Relaxed structures from a DFT study of S on O's site next to Ti on Hf's site in HfO2 (P21/c); on the O site with 3 Hf at a mean 2.08 Å

They can include metastable forms, forms that only their symmetry keeps from distorting, and reference structures, such as a clean host or a free molecule. Many lattices were held, and may come from another functional. Learned potentials proposed many of the starting structures, and made any amorphous part.

A supercell with the defect (47 Hf, 95 O, 1 S and 1 Ti atoms, charge -1, net moment 1 μB), relaxed in HSE06:
144
Lattice="-4.2489 10.3633 -5.2169 4.2489 10.3633 5.2169 11.0918 -5.1816 -5.2374" pbc="T T T"
Ti 7.706 5.036 -8.618
O 6.12 6.401 -7.939
O 6.665 9.001 -7.755
O 6.53 3.707 -7.655
O 8.456 0.854 -7.041
O 3.33 6.032 -7.014
O 8.467 11.208 -7.023
O 8.376 5.806 -6.759
Hf 5.106 10.11 -6.779
Hf 5.058 4.965 -6.737
Hf 7.337 7.49 -6.38
Hf 7.296 2.327 -6.274
Hf 2.19 7.56 -6.304
O 9.06 8.588 -6.106
O 8.982 -1.679 -6.024
O 3.894 3.448 -6.005
O 9.054 3.36 -6.025
O 3.91 8.628 -6.032
O -1.212 8.667 -5.993
O 10.689 -3.773 -5.592
O 10.858 1.285 -5.353
O 5.732 11.613 -5.356
O 5.734 1.235 -5.332
O 0.627 6.445 -5.334
O 5.726 6.435 -5.337
O 10.854 6.438 -5.34
O 0.631 11.647 -5.32
O 10.846 11.619 -5.35
O 6.209 3.917 -5.088
O 1.1 9.123 -5.104
O 6.227 9.098 -5.147
O 8.04 1.705 -4.386
O 2.932 6.911 -4.411
O 8.005 6.965 -4.394
O 2.925 12.106 -4.415
O 8.028 12.079 -4.441
Hf 9.855 -2.453 -4.181
Hf 4.671 7.982 -4.161
Hf 9.752 7.982 -4.162
Hf 4.656 13.174 -4.152
Hf 9.738 13.162 -4.15
Hf 4.654 2.8 -4.132
Hf 9.77 2.788 -4.144
Hf -0.456 7.982 -4.131
Hf -0.302 13.258 -4.11
S -2.474 12.248 -3.993
Hf 6.897 0.173 -3.683
Hf 12.012 0.217 -3.731
Hf 1.762 5.403 -3.697
Hf 6.88 5.404 -3.718
Hf 11.982 5.404 -3.707
Hf 1.768 10.579 -3.685
Hf 6.866 10.57 -3.729
Hf 11.974 10.57 -3.716
Hf 6.875 15.766 -3.708
O 8.599 9.509 -3.456
O 8.605 -0.912 -3.423
O 3.472 4.308 -3.408
O 8.601 4.328 -3.449
O 3.491 9.501 -3.432
O 3.492 14.703 -3.433
O 8.551 14.652 -3.413
O -1.657 9.409 -3.327
O 5.31 11.694 -2.755
O 5.317 1.324 -2.72
O 10.436 1.315 -2.745
O 0.195 6.518 -2.726
O 5.306 6.514 -2.73
O 10.396 6.512 -2.749
O 10.405 11.644 -2.749
O 0.228 11.714 -2.7
O 5.302 16.89 -2.734
O 5.781 -1.336 -2.494
O 5.784 3.839 -2.505
O 10.894 3.836 -2.52
O 0.661 3.865 -2.526
O 0.69 9.03 -2.5
O 5.794 9.022 -2.52
O 10.89 9.009 -2.518
O 0.728 14.234 -2.494
O 5.776 14.205 -2.509
O 7.622 0.84 -1.803
O 2.499 0.89 -1.799
O 2.495 6.045 -1.799
O 7.605 6.035 -1.808
O 12.684 6.037 -1.837
O 2.52 11.233 -1.805
O 7.61 11.226 -1.832
O 2.517 16.452 -1.809
Hf 9.332 10.144 -1.556
Hf 4.208 -0.199 -1.521
Hf -0.912 4.975 -1.521
Hf 4.221 4.962 -1.528
Hf 9.339 4.973 -1.55
Hf -0.905 10.117 -1.475
Hf 4.23 10.147 -1.545
Hf -0.893 15.345 -1.533
Hf 4.222 15.34 -1.541
Hf 1.29 2.401 -1.159
Hf 6.464 2.367 -1.109
Hf 11.547 2.37 -1.105
Hf 1.331 7.564 -1.087
Hf 6.439 7.554 -1.102
Hf 11.565 7.562 -1.087
Hf 1.33 12.731 -1.076
Hf 6.444 12.734 -1.103
Hf 1.31 17.956 -1.058
O 3.084 3.443 -0.792
O 8.182 3.44 -0.839
O 13.254 3.462 -0.826
O 3.056 8.645 -0.814
O 8.154 8.642 -0.825
O 3.047 13.832 -0.823
O 4.883 11.624 -0.156
O 9.982 6.439 -0.127
O 4.869 6.457 -0.112
O 10.465 3.929 0.094
O 0.218 4.014 0.057
O 5.434 3.98 0.085
O 0.237 9.117 0.113
O 5.359 9.114 0.103
O 10.458 9.1 0.104
O 0.239 14.289 0.105
O 5.355 14.299 0.097
O 0.197 19.476 0.149
O 7.187 6.928 0.786
O 12.306 6.893 0.791
O 2.05 6.954 0.815
O 2.071 12.088 0.794
O 7.183 12.076 0.793
O 2.067 17.257 0.804
Hf 3.786 8.009 1.086
Hf 8.906 7.998 1.071
Hf 3.788 13.181 1.056
Hf 6.031 5.45 1.531
Hf 6.01 10.58 1.509
O 2.75 4.48 1.744
O 2.618 9.516 1.797
O 7.728 9.493 1.816
O 2.605 14.668 1.802
O 4.465 11.703 2.411
O 4.462 6.559 2.513
O 4.925 9.056 2.731
Hf 3.35 10.171 3.708
